orthorhombic Na2TeO4 (#63) by MACE-MPA-0 (machine-learned potential) => bulk modulus K 34 GPa
cubic Zn2SiSe4 (#227), lattice fixed to that of Ni2SiSe4 by PET-OMat-S (machine-learned potential) => bulk modulus K 105 GPa
TeAsBr (P21/m) by r2SCAN+D3(BJ) => bulk modulus K 23 GPa
hexagonal HgTe (#181) by Stillinger-Weber (force field) => bulk modulus K 53 GPa; vs lab value: HgTe (F-43m): bulk modulus = 45.5 GPa
NbFeNi (Pma2) by DFT-PBEsol => bulk modulus K 230 GPa
tetragonal Pd3Co (#129) by PET-OMat-S (machine-learned potential) => bulk modulus K 166 GPa
rhombohedral AgMg2O6I (#146), R3 atomic arrangement with 88% mixed pairs by SevenNet-0 (machine-learned potential) => bulk modulus K 101 GPa
monoclinic Sn2ZnCdRb4 (#12) by SG4 => bulk modulus K 13 GPa
orthorhombic AlAgTe2 (#33) by MACE-MPA-0 (machine-learned potential) => bulk modulus K 40 GPa
hexagonal GaHf2N (#194) by PET-OMat-S (machine-learned potential) => bulk modulus K 155 GPa
Y2CoPt3Si4 (P-4m2) by SevenNet-0 (machine-learned potential) => bulk modulus K 142 GPa
cubic MgPb3O (#221) by DFT-PBEsol => bulk modulus K 56 GPa
trigonal Mg2SiSe4 (#164) by MACE-MPA-0 (machine-learned potential) => bulk modulus K 39 GPa
Y3Ga5O12 (Ia-3d) by SevenNet-0 (machine-learned potential) => bulk modulus K 152 GPa; vs lab value: bulk modulus = 175 GPa (garnet, single crystal, from measured elastic constants, Brillouin scattering)
MgZnSiO4 (Cm) by MACE-MPA-0+D3(BJ) (machine-learned potential) => bulk modulus K 169 GPa
trigonal Zn2CdSe3 (#156) by Stillinger-Weber (force field) => bulk modulus K 62 GPa
rhombohedral AgCoW2Nb4 (#166) by MACE-MPA-0 (machine-learned potential) => bulk modulus K 185 GPa
trigonal CrSnInF6 (#143) by r2SCAN+rVV10 (remark: doubtful) => bulk modulus K 25 GPa
monoclinic Ni2CoFe3 (#12), lattice fixed to that of Fe3CoPd2 by SevenNet-0 (machine-learned potential) (remark: doubtful: it relaxed to a cell whose proportions differ from the given one's by over 8%) => bulk modulus K 115 GPa
rhombohedral SnMo3Nb3Ge (#146) by DFT-PBEsol => bulk modulus K 215 GPa
Zr2Ti3Si4 (P21/c) by PET-OMAD-S (machine-learned potential) => bulk modulus K 137 GPa
cubic TaTi3Li2O8 (#212) by DFT-r2SCAN => bulk modulus K 135 GPa
trigonal In2TaTi3C2 (#156) by DFT-HSE06 => bulk modulus K 158 GPa
Si-I by Tersoff (force field) => bulk modulus K 98 GPa; vs lab value: bulk modulus = 97.8 GPa (single crystal, 293 K, from single-crystal elastic constants)